Simulation summary

compound	case	functional	remark	sum of the Bader charges of the atoms from the gas phase at the TS [e]	total Bader charge of the gas-derived atoms in the adsorbed product state [e]
α-cristobalite SiO2(101) with 4.9 single silanols per nm²	etch step (*O)3Si(CH3) + H2O(g) → (*O)2Si(CH3)(OH) + *OH (H2O breaking the Si-O back bond), 1.63 nm² cell	r2SCAN+rVV10	charges from the smooth valence density	-0.08	-0.11